DFT results

zinc-blende GaN in F-43m, at 3 GPa by HSE06 → calculated electronic band gap 3.11 eV [experiment: GaN (zinc-blende, F-43m) at ambient pressure: band gap = 3.27 eV (approximate value)]